Calculated properties

formation of solid ruthenium from RuO$_4$(g) and 4 CO(g) with release of 4 CO$_2$(g) / r2SCAN+rVV10//rev-vdW-DF2 (remark: this method missed its lab check, putting depositions too far uphill) / reaction energy without zero-point or thermal corrections -10.17 eV / free energy change of the reaction at 200 °C, 1 bar of each gas -8.90 eV / free energy change of the reaction at 300 °C, 1 bar of each gas -8.69 eV / free energy change of the reaction at 400 °C, 1 bar of each gas -8.48 eV